compound & functional & dNN(Re) at the step foot [Å] & AIM atomic charge at the step's foot [e] & unsigned Hirshfeld atomic spin moment at the foot of the step [μ_B] \\
\hline
single adatom of Hf at a step of type A (square microfacet) on Re(0001) & r2SCAN+rVV10 & 2.61 & 1.20 & 0.00 \\